Computed values

compound & space group & case & theory & relative increase in electron-phonon resistivity with temperature at room temperature in r²SCAN (spin-orbit correction included, if any) [% per K] \\
\hline
Rh$_4$Sn$_3$As & No. 146 & spin-orbit: if heavy & Ziman's formula (on r2SCAN's electron-phonon coupling, with PBEsol's spin-orbit correction) & 0.347 \\